{"compound": "SiHF2 on CsCl-structured RuSi(110), mixed Ru/Si termination", "method": "rev-vdW-DF2", "shortest bond from adsorbate Si to surface Ru [Å]": 2.35, "shortest bond from adsorbate H to surface Ru [Å]": 1.70, "F-Si bond length within the adsorbate [Å]": 1.61, "Si-H bond length within the adsorbate [Å]": 1.79}
{"compound": "freestanding monolayer h-BN with Cd substituted at the B site", "method": "r²SCAN+rVV10", "most stable charge with Fermi level in mid gap [e]": -1}
{"compound": "NaCl-type InTe", "system": "r²SCAN geometry", "method": "r²SCAN + Boltzmann transport with a constant mean free path", "remark": "this method missed its lab check; without dispersion, so weakly bound layers or chains may lie too far apart", "ordinary weak-field Hall coefficient at 295 K (negative if electron-like) [×10⁻¹⁰ m³/C]": -3.66}
{"compound": "amorphous Si3N4 with 4.3 NH2 and 4.3 NH per nm²", "system": "C atom (bonded to 2 H and 2 C; one of 2 alike) of intact adsorbed BuNH2, coverage 0.86 per nm²", "method": "r²SCAN+rVV10", "remark": "one small patch, and a learned potential made the glass; the surface is metastable, as it has a lower form; a bond of the surface opens", "shortest bond length C-H [Å]": 1.09, "longest bond length C-H [Å]": 1.10, "bond length C-C [Å]": 1.52, "height above the adsorbate-free surface's top heavy atom [Å]": 2.6}